Computed values

| formula | system | theory | d_min(B–O) at the defect [Å] | 2nd shortest d(B–O) at the defect [Å] |
|---|---|---|---|---|
| bromellite (beryllium oxide) | boron-boron pair (BBe–BBe), C1-symmetric defect with net charge -2 | HSE06 at r2SCAN's lattice | 1.393 | 1.435 |